{"compound": "W2N", "space_group": "I41/amd", "system": "free-standing 0.93 nm diameter [100] nanowire, 24 atoms per repeat, as W16N8", "method": "PBEsol on rescaled r2SCAN geometries", "remark": "this method missed its lab check on elements' work functions", "work function Φ [eV]": 3.84}
{"compound": "amorphous Ga-Zn oxide (Ga:Zn = 1:1)", "system": "Zn atom (neighbours O at 1.90, 2.05 and 2.09 Å; nearest metal Zn at 2.65 Å; 1.9 Å from the defect) at an O vacancy holding one H (charge 0; as H on metal; the missing O was bonded to 1 Ga and 3 Zn; nearest metals Zn at 1.8 Å, Ga at 1.9 Å, Zn at 1.9 Å, Zn at 2.0 Å and Zn at 3.7 Å)", "method": "LAK on r2SCAN geometries", "remark": "not checked against measurements; a learned potential made the glass; it may ionize in a larger cell; the isotropic part lacks core polarization; this form is never the stable one in HSE06", "a_iso(⁶⁷Zn) [MHz]": 372, "smallest-magnitude principal component of the zinc-67 hyperfine interaction [MHz]": 359, "principal ⁶⁷Zn HFCC (middle in magnitude) [MHz]": 362, "largest-magnitude ⁶⁷Zn A-tensor principal component [MHz]": 396}